DFT results

| formula | system | functional | remark | standard Gibbs energy change (ΔG°, 25 °C) [kJ mol⁻¹] |
|---|---|---|---|---|
| aqueous conversion of [Cu(C5H7O2)(H2O)4]⁺ (octahedral, doublet, ligand bound by 2 carbonyl O) to [Cu(C5H7O2)(H2O)3]⁺ (square pyramidal, doublet, ligand bound by 2 carbonyl O) | balanced by liquid water; ligand, in any protonation state: acetylacetonate | r2SCAN-D4/SMD//B3LYP-D4 with no outer waters | not checked against measurements | -3.8 |
| aqueous conversion of [In(C5H7O2)(OH)(H2O)3]⁺ (octahedral, singlet, ligand bound by 2 carbonyl O) to [In(C5H7O2)(OH)(H2O)4]⁺ (pentagonal bipyramidal, singlet, ligand bound by 2 carbonyl O) | balanced by liquid water; ligand, in any protonation state: acetylacetonate | r2SCAN-D4/SMD//B3LYP-D4 with no outer waters | not checked against measurements | 14.5 |
| the aqueous conversion of [FeF3(OH)(H2O)2]⁻ (distorted octahedral, sextet) to [FeF3(OH)]⁻ (tetrahedral, sextet) | balanced by liquid water | r2SCAN-D4/SMD//B3LYP-D4 with no outer waters | not checked against measurements | -17.3 |
| aqueous conversion of [Ni(CH3S)(H2O)5]⁺ (octahedral, triplet, ligand bound by 1 thiol S) to [Ni(CH3S)(H2O)4]⁺ (trigonal bipyramidal, triplet, ligand bound by 1 thiol S) | balanced by liquid water; ligand, in any protonation state: methanethiolate | r2SCAN-D4/SMD//B3LYP-D4 with no outer waters | not checked against measurements | 8.7 |